Compound, Space group, System, Functional, Remark, Result
C at the asymmetric 33.6° grain boundary (-2 -13 5)/(-3 -3 2) (Σ33) in bcc Mo, -, "lowest arrangement found, 5.73 solute atoms per nm²", RPBE, not checked against measurements; a lower structure may exist, "E_seg relative to the most stable site in bulk Mo, averaged per solute atom (negative if bound) -2.04 eV"
1T-TiTe2, P-3m1, r2SCAN structure, LAK, "without dispersion, so weakly bound layers or chains may lie too far apart; the lattice has imaginary phonons at 295 K in one or more functionals", v_F (Fermi-surface average) 4.63 ×10⁵ m/s
ZnInGaO4, R3m, "Au on Zn's site, ordered model, charge +1, no free-carrier scattering, 1e20 defects/cm³, averaged over directions", r²SCAN + T-matrix and Boltzmann transport, "this method missed its lab check on dopants that give free carriers; the defect's scattering is probably a little low; the real, disordered material conducts heat much less well; probably a little high, from the phonon mesh", κ_L reduction at 300 K 30 %; Δ(1/κ) at 300 K 17 m K/kW
a shorted capacitor of wurtzite AlN (0001) between N-ended WN(0001) electrodes, -, "8 cation planes thick, NiAs-type WN strained to fit the film, abrupt single-domain model, planes counted from the interface that the polarization points away from", r²SCAN+rVV10, not checked against measurements; an electrode reconstructed, out-of-plane polar offset Δz(cation–anion) at cation plane 7 0.59 Å; out-of-plane polar offset Δz(cation–anion) at cation plane 8 0.62 Å
"methylated a-SiO2 slab modeling SiOCH, bearing 2.8 Si-CH3 groups and 1.4 OH groups per nm²", -, "reaction O-H* + SiHCl3 → O-SiCl3* + H2, 1.45 nm² cell", optB88-vdW//r²SCAN+rVV10, r2SCAN+rVV10 missed its lab check on barriers; one patch of a glass that a learned potential made; the slab may have a lower form, E_a from the adsorbed state 1.71 eV; E_TS relative to the separated reactants 1.06 eV
amorphous In-Ga-Zn-O (In:Ga:Zn = 2:2:1), -, "In atom (with a share of the trapped electrons; neighbours O at 2.18, 2.23, 2.27, 2.29 and 2.42 Å; nearest metal Ga at 2.64 Å; 2.75 Å from the defect) at interstitial H (charge -1; as a hydroxyl; nearest metals Zn at 2.3 Å, Ga at 2.4 Å, Ga at 2.4 Å, In at 2.8 Å and In at 2.9 Å)", r2SCAN, "such values missed their lab check, which had only other elements; a learned potential made the glass; it may ionize in a larger cell; metals trap two of the electrons, and in HSE06 such forms are almost never as stable as charge +1", C_Q(¹¹⁵In) -277 MHz; asymmetry parameter of the nuclear quadrupole interaction 0.28
electron-induced heterolytic dissociation Mo(CO)2(NH3) → Mo(CO)2⁻ + NH3⁺ in the gas phase, -, -, ωB97M-V//ωB97X-D3(BJ), not checked against measurements; a ground state's spin is unsure, thermodynamic threshold (T = 0 K) 10.25 eV
gas-phase dissociation BMe2(OSiMe3)⁺ → BMe(OSiMe3)⁺ + CH3, -, -, ωB97M-V//ωB97X-D3(BJ), not checked against measurements, ΔE of dissociation at 0 K 0.27 eV
otherwise H-covered Si(110), -, "reaction SiH2CH3* + H* → SiH2* + CH4(g) (elimination from an adsorbed fragment; the group's CH3 leaves with the other site's H) at two bonded surface atoms (Ge-SiH2CH3 and Ge-H), 1.25 nm² cell", r²SCAN+rVV10, not checked against measurements; the path's product lies well above the lowest, reverse barrier height measured from the adsorbed product state 0.88 eV
RuO3* → RuO2* + O* on Ru(0001) already carrying 7.9 × 10¹⁴ CO/cm², -, 1.02 nm² cell, optB88-vdW//rev-vdW-DF2, this method puts whole depositions too far uphill, "reaction energy relative to isolated adsorbed species, without coadsorbate interactions -0.83 eV"
beta-trisilicon tetranitride, -, "complex of an O interstitial and P substituting for Si, charge -1, Cs symmetry, local vibrational mode: the highest of 2 found about its light atoms, mainly a stretch of P-O", RPBE at r²SCAN's lattice, may lie within the host's longitudinal optical band, ω_harm 1140 cm^-1
fluorine–iridium neutral-atom pair in isolation, -, "lowest electronic state found, head-on collision, by centre-of-mass energy", scalar-relativistic ωB97M-V, not checked against measurements, distance of closest approach r_0 at E = 1000 eV 0.504 Å; distance of closest approach r_0 at E = 3000 eV 0.3433 Å